Computed values

* nitrogen substituting for oxygen in amorphous InGaZnO4 generated with a cooling rate of 270 K/ps, original O-site coordination: 1 Ga + 3 Zn at 1.89, 2.04, 2.04 and 2.10 Å, respectively: HISS (remark: a learned potential made the glass; not checked against measurements, and a related check on crystals missed; a single hole may be bound too weakly; one site in one model; may include the glass's own relaxation) effective correlation energy U -0.25 eV
* N on O's site in amorphous Ga2O3, at an O site originally bonded to Ga at 1.86 Å, Ga at 1.94 Å, Ga at 2.05 Å, Ga at 2.08 Å: HISS (remark: a learned potential made the glass; not checked against measurements, and a related check on crystals missed; a single hole may be bound too weakly; one site in one model) effective correlation energy U -0.36 eV